First-principles data

GaS, sheet | GGA-PBEsol | ionization energy 6.01 eV
Sb$_2$SeTe$_2$, freestanding sheet | GGA-PBEsol (remark: doubtful) | ionization energy 5.45 eV